Calculated properties

Crystal  Space group  System  Theory  Defect formation energy [eV]
intermetallic Sr2Ca3Zn2  P-1  neutral Sr_Ca (3-fold site), 35-atom cell, from the pure elements  MACE-MPA-0 (machine-learned potential)  0.1